## monoclinic Al2 O6 Sc1 Y1 (P21/c, monoclinic)
DFT-PBEsol results
remark: doubtful
formation energy: -3.15 eV per atom

## Pb2HfNbO6 (P4mm)
DFT-PBE results
formation energy: -2.20 eV per atom

## hexagonal Co3 Ge2 Hf3 Si1 (P-62m, hexagonal)
DFT-PBE results
remark: doubtful: it includes the strain energy of another functional's geometry
formation energy: -0.67 eV per atom

## orthorhombic Co1 Fe1 (Cmmm, orthorhombic)
DFT-PBE results
formation energy: -0.01 eV per atom

## trigonal Pt1 Se4 W1 (P3m1, trigonal)
PET-OMat-S (machine-learned potential) results
remark: doubtful: it includes the strain energy of another functional's geometry
formation energy: -0.27 eV per atom

## cubic Ga1 Ni2 Ru1 (Fm-3m, cubic)
MS2 results
remark: doubtful
formation energy: -0.02 eV per atom

## rhombohedral LuAlO3 (LuAP) (R32, rhombohedral)
MACE-MPA-0 (machine-learned potential) results
formation energy: -3.37 eV per atom

## rhombohedral Hg1 Pb1 Se1 Te1 (R3m, rhombohedral)
PBEsol+D3(BJ) results
remark: doubtful: it includes the strain energy of another functional's geometry
formation energy: -0.08 eV per atom